First-principles data

compound; space group; case; theory; remark; number of silicon vacancies remaining; number of surviving interstitials, off-site atoms and antisites; N_repl (same-species replacements); final PKA displacement [Å]
Si; Fd-3m; recoiling Si atom, bonded to 4 Si, 144-atom cell at 0 K, kicked about 3° off [211], 22° from pointing at a bonded neighbour, on a line that passes 0.9 Å from the Si atom 2.2 Å ahead, one trajectory after a recoil of 15.7 eV; r2SCAN molecular dynamics; from the last frame, without relaxing; 1; 1; 1; 0.2